Simulation summary

With r2SCAN+D3(BJ), we obtain for RbBaSrO$_6$I in R3 (remark: doubtful) a static dielectric constant of 9.5. With r2SCAN+D3(BJ), we obtain for ZnCdSn3O8 in Cm (remark: doubtful) a hole eff. mass (directional harmonic avg.) of 2.256 m_e. Calculations on Sc2InYN4 in P2/m with PET-OMat-S (machine-learned potential) yield a K$_0$ of 173 GPa. With r2SCAN+D4, we obtain for BaLaAuO4 in I4mm a calculated band gap of 0.00 eV.